Q: What does HSE06-D3(BJ)//r2SCAN+rVV10 give for the reaction O-H* + Hf(NMe2)4 → O-Hf(NMe2)3* + HNMe2 (Hf(NMe2)4 = tetrakis(dimethylamido)hafnium) at a full inhibitor layer of butyltrihydroxysilane (bound by Si(nBu)(OH)3 + H* → SiC4H11O2* + H2O; 2.8 per nm²) on a-SiO2 with an OH site density of 4.1 sites/nm² (simulation cell cross-section 1.45 nm²) (remark: not checked against measurements; one patch of a glass that a learned potential made; the separated products may be too high; the slab has a lower form)?
A: The energy of the separated products relative to the separated reactants is -0.99 eV.

Task: estimate the r2SCAN result for an In atom (bonded to 5 O at 2.03 to 2.16 Å) in low-density a-InGaZnO4 (ρ = 5.53 g/cm³) (undefected host, quenched structure no. 8) (remark: such values missed their lab check, which had only other elements; a learned potential made the glass; the sign means little, as η is near 1).
Answer: quadrupole coupling constant C_Q of ¹¹⁵In -196 MHz and quadrupolar asymmetry parameter η_Q 0.95